Formula & Symmetry & Case & Theory & Result \\
\hline
LaBiAl2O6 & P-3m1, No. 164 & - & DFT (LDA) & theoretical band gap 2.12 eV \\
Ba2FeNbO6 & Amm2, No. 38 & ↑↓↑↓ spin stacking of (100) planes & DFT-PBE & volume 13.7 Å³/atom \\